First-principles data

[LAK on r²SCAN geometries] Ga-site-doped InGaZnO4 (R3m, W/(W + Ga) = 6.25 at.%, N_W = 7.7×10²⁰ cm⁻³), crystal with Ga and Zn in separate layers, periodic array of neutral dopants, at the undoped r2SCAN lattice, site symmetry 3m, no spin-orbit coupling (remark: not checked against measurements; another form is close in energy, and other methods may prefer it): lowest min.-spin W d-level centroid in the CB, E − E_VBM = 4.47 eV, E_min(W d, minority spin, CB) − E_VBM = 4.43 eV, E_top(lowest minority-spin W d, CB) − E_VBM = 4.52 eV, filling fraction of the lowest-lying minority-spin W d state in the conduction band = 0.0 %, W-projected weight of the lowest spin-minority W d state in the conduction band = 58 %